First-principles data

1. SnGeSeTe (Pm): rev-vdW-DF2 calculated E_g (direct) 0.561 eV
2. Ga3Al2P5 (R3m), (11-20) surface, 7.7 Å film: PET-MAD-S 1.6 (machine-learned potential) surface formation energy 0.9 J/m2
3. half-Heusler TiPtGe (F-43m), Pt_Ti^0 center, simulation box of 24 atoms: PBE calculated width of the largest electronic gap close to E_F 0.203 eV, calculated HOMO-LUMO gap 0.000 eV
4. Hf2Sn2S5Se2Te (P1): PBE formation energy -0.8 eV atom⁻¹
5. tetragonal In7As6Sb (I-4m2), Sn_In center (site 4 of 4), dopant: Sn, 7.14%: PBE calculated HOMO-LUMO gap 0.000 eV
6. monoclinic In2Ga3AlAs3P3 (Cm): GFN1-xTB (tight binding) mean atomic volume 24 Å³ per atom
7. Ge6Si (C2/m), neutral Ge vacancy (site 6 of 6), 56-atom cell, Si-rich: PW91 (remark: doubtful: it includes the strain energy of another functional's geometry) defect formation energy 2.0 eV
8. CaCu5-type YNi5: PBE total magnetic moment per atom 0.2 μB/atom